Computed values

We ran r²SCAN on tetragonal K2TeCl4I2 in I4/mmm (P = 4.5 GPa) and found that its lowest optical phonon at the zone centre (negative if imaginary) is -73.66 cm⁻¹, its mean electronic relative permittivity is 4.599, its long-wavelength refractive index (mean over directions) is 2.145 and its birefringence (extraordinary less ordinary index) is 0.373.

When monoclinic IrIn2 in C2/m (biaxially strained by +1.5% in the (001) plane) is calculated with r²SCAN, the lowest optical phonon at the zone centre (negative if imaginary) is 86.04 cm⁻¹.

We ran PET-OMAD-S (machine-learned potential) on rhombohedral KScS2 in R-3m and found that its lowest optical phonon at the zone centre (negative if imaginary) is 117.3 cm⁻¹, its mean lattice thermal conductivity at 300 K is 5.295 W/(m K), its lattice thermal conductivity across the c axis at 300 K is 6.109 W/(m K), its lattice thermal conductivity along the c axis at 300 K is 3.666 W/(m K) and its mean lattice thermal conductivity at 300 K with a single isotope of each element is 5.340 W/(m K).

When triclinic NaMgBO3 in P-1 is calculated with GGA-PBEsol, the lowest optical phonon at the zone centre (negative if imaginary) is 124.6 cm⁻¹, the mean electronic relative permittivity is 2.717 and the long-wavelength refractive index (mean over directions) is 1.648.

When quaternary Heusler MnCoNiSn in F-43m (-0.5% biaxial strain in the (001) plane) is calculated with r²SCAN, the lowest optical phonon at the zone centre (negative if imaginary) is 192.9 cm⁻¹.

When trigonal Ba2SH2 in P-3m1 is calculated with LDA, the lowest optical phonon at the zone centre (negative if imaginary) is 75.03 cm⁻¹.

We ran PET-OMAD-S (machine-learned potential) on W3Ta8Mo in Immm and found that its lowest optical phonon at the zone centre (negative if imaginary) is 82.32 cm⁻¹.

We ran r²SCAN on orthorhombic ordered Hg0.75Zn0.25Te in Amm2 (P = 2 GPa) and found that its lowest optical phonon at the zone centre (negative if imaginary) is 10.97 cm⁻¹.